Computed values

1. SnGeTe<sub>2</sub> in P4/mmm, No. 123, (110) surface plane, film thickness 12.2 Å: WC conduction band minimum below the vacuum level 3.9 eV